Computed values

[PBE] Cd4SnSiO8 (P2/m), on the lattice of Zn4SnSiO8: mean distance to the nearest neighbour = 1.968 Å, mean distance from the Cd site to its first shell of neighbours = 2.199 Å